First-principles data

According to r2SCAN, Ca2Fe2Si2N [C2/m] has a plasma frequency ω_p of 1.88 eV, a Fermi velocity v_F (rms) of 2.46 ×10⁵ m/s, a ρ_0λ product of 36.8 ×10⁻¹⁶ Ω m², a smallest principal plasma frequency of 1.64 eV, a largest principal value of ω_p of 2.00 eV and a product of bulk resistivity and mean free path (ρ_0λ) along the optimal axis of 32.8 ×10⁻¹⁶ Ω m².
According to r2SCAN+rVV10, NiTiSnSe3 [P2_1/m] has a plasma frequency ω_p of 0.60 eV, a Fermi velocity v_F (rms) of 1.61 ×10⁵ m/s, a ρ_0λ product of 240 ×10⁻¹⁶ Ω m², a smallest principal plasma frequency of 0.25 eV, a largest principal value of ω_p of 0.83 eV and a product of bulk resistivity and mean free path (ρ_0λ) along the optimal axis of 138 ×10⁻¹⁶ Ω m².
According to r2SCAN, Ti4Au3Sn2 [C2/m] has a plasma frequency ω_p of 1.69 eV, a Fermi velocity v_F (rms) of 2.50 ×10⁵ m/s, a ρ_0λ product of 46.5 ×10⁻¹⁶ Ω m², a smallest principal plasma frequency of 1.02 eV, a largest principal value of ω_p of 2.34 eV and a product of bulk resistivity and mean free path (ρ_0λ) along the optimal axis of 26.4 ×10⁻¹⁶ Ω m².
According to r2SCAN, Rh2Zn2Al7 [C2/m] has a plasma frequency ω_p of 4.19 eV, a Fermi velocity v_F (rms) of 6.79 ×10⁵ m/s, a ρ_0λ product of 20.0 ×10⁻¹⁶ Ω m², a smallest principal plasma frequency of 3.60 eV, a largest principal value of ω_p of 4.56 eV and a product of bulk resistivity and mean free path (ρ_0λ) along the optimal axis of 17.4 ×10⁻¹⁶ Ω m².